Simulation summary

- an SnS-type monolayer of SnTe, at +2% biaxial strain, in a form with no polar shift, on the polar form's lattice: DFT-r2SCAN (remark: not checked against measurements) energy relative to the polar form 85.92 meV per 4-atom cell